Calculated properties

* Hf$_{4}$N$_{3}$ (C2/m, monoclinic), -3% (001) biaxial strain: r²SCAN electronic DOS in a window of about ±0.2 eV centered on the Fermi energy 0.336 states/eV per atom, strain energy 33.26 meV/atom, average in-plane normal stress (+ tensile, − compressive) -13.93 GPa
* Bi$_{2}$Ru (Fm-3m, cubic): LDA electronic DOS in a window of about ±0.2 eV centered on the Fermi energy 0.674 states/eV per atom, avg. Fermi velocity v$_{F}$ 5.688 10⁵ m/s, energy per atom referenced to the C2/m structure 96.07 meV/atom
* ordered Ba$_{0.5}$Sr$_{0.5}$Si$_{2}$ (P2/m, monoclinic): WC electronic DOS in a window of about ±0.2 eV centered on the Fermi energy 0.241 states/eV per atom
* Al$_{2}$OSi (I-42d, tetragonal): BEEF-vdW electronic DOS in a window of about ±0.2 eV centered on the Fermi energy 0.060 states/eV per atom
* Sc4RhCo2Hg (R-3m), +1.2% biaxial strain in the (0001) plane: HSE12 electronic DOS in a window of about ±0.2 eV centered on the Fermi energy 0.283 states/eV per atom, spin polarisation of the electronic states near the Fermi level 20.66 %, maximum site-projected spin moment 1.879 μB
* CuGa$_{2}$Te$_{4}$ (P-42m, tetragonal): r²SCAN electronic DOS in a window of about ±0.2 eV centered on the Fermi energy 0.495 states/eV per atom, shear modulus (VRH average) 16.96 GPa, Young's modulus (Voigt–Reuss–Hill average) 44.32 GPa, energy per atom referenced to the Fmm2 structure 3.43 meV/atom, isotropic Poisson ratio (VRH) 0.306, longitudinal sound speed in the polycrystalline material 3.256 km s⁻¹
* Co$_{2}$Pt$_{3}$ (C2/m, monoclinic), in the Co$_{2}$Ni$_{3}$ lattice: r²SCAN electronic DOS in a window of about ±0.2 eV centered on the Fermi energy 0.732 states/eV per atom, spin polarisation of the electronic states near the Fermi level -26.09 %, maximum site-projected spin moment 1.670 μB
* palladium monotelluride (Fm-3m, cubic), +1% (001) biaxial strain: r²SCAN electronic DOS in a window of about ±0.2 eV centered on the Fermi energy 0.586 states/eV per atom, avg. Fermi velocity v$_{F}$ 9.859 10⁵ m/s, strain energy 3.021 meV/atom, average in-plane normal stress (+ tensile, − compressive) 2.185 GPa
* GeRh$_{2}$SiSr (I4mm, tetragonal): HISS electronic DOS in a window of about ±0.2 eV centered on the Fermi energy 0.197 states/eV per atom, energy per atom referenced to the Cm structure -2.13 meV/atom
* NiTa$_{7}$ (I4/mmm, tetragonal): LDA electronic DOS in a window of about ±0.2 eV centered on the Fermi energy 0.751 states/eV per atom
* Fe$_{2}$LaSn (P6$_{3}$/mmc, hexagonal): LDA electronic DOS in a window of about ±0.2 eV centered on the Fermi energy 1.006 states/eV per atom, spin polarisation of the electronic states near the Fermi level -12.39 %, shear modulus (VRH average) 34.47 GPa, Young's modulus (Voigt–Reuss–Hill average) 91.59 GPa, elastic stiffness c11 169.4 GPa, elastic stiffness c12 100.2 GPa
* AuPd$_{3}$ (Cmmm, orthorhombic), P = 3 GPa: HSE06 electronic DOS in a window of about ±0.2 eV centered on the Fermi energy 0.972 states/eV per atom, avg. Fermi velocity v$_{F}$ 3.649 10⁵ m/s
* Al$_{5}$GePt$_{4}$ (Cmmm, orthorhombic), in the Ru$_{4}$Al$_{5}$Ge lattice: LAK electronic DOS in a window of about ±0.2 eV centered on the Fermi energy 0.244 states/eV per atom
* Co$_{4}$Fe$_{2}$MnPt$_{2}$ (P3m1, trigonal), +2% (0001) biaxial strain, out-of-plane dimension fixed: HISS (remark: doubtful: the cells may be in different spin or electronic states, so their differences needn't come from the stated change) electronic DOS in a window of about ±0.2 eV centered on the Fermi energy 0.256 states/eV per atom, spin polarisation of the electronic states near the Fermi level -14.47 %, maximum site-projected spin moment 3.948 μB
* Ag$_{4}$CdSc$_{5}$ (P4/mmm, tetragonal): HSE06 (remark: doubtful: the average over energy may be far from the value at the Fermi level itself, and can even change the other way) electronic DOS in a window of about ±0.2 eV centered on the Fermi energy 0.604 states/eV per atom
* ZrTi3N4 (Cmmm): WC electronic DOS in a window of about ±0.2 eV centered on the Fermi energy 0.407 states/eV per atom